When the point defect Ge_As in irarsite (IrAsS) (#198) is calculated with the study of a defect (r²SCAN+rVV10, against HSE06's band edges), the defect's formation energy in mid-gap, under the growth that favours it is 0.20 eV. We ran the study of a defect (r²SCAN, against HSE06's band edges) on interstitial H in BeSi3As2 (P-4m2) and found that its defect's formation energy in mid-gap, under the growth that favours it is 1.91 eV. When the point defect Hᵢ in LiIn₂AlSb₂Te₂ (#113) is calculated with the study of a defect (r²SCAN+rVV10, against HSE06's band edges), the defect's formation energy in mid-gap, under the growth that favours it is 1.71 eV. We ran the study of a defect (r²SCAN, against HSE06's band edges, with one trapped carrier's self-interaction removed) on Sr on La's site in La4Mg3O9 (Cmc21) and found that its defect's formation energy in mid-gap, under the growth that favours it is -0.74 eV.